Simulation summary

Formula, Symmetry, System, Theory, Remark, net magnetization [Bohr magnetons per atom]
CoCr2Rh4V, "I4/mmm, tetragonal", under an applied pressure of 6 GPa, r2SCAN, doubtful, 0.16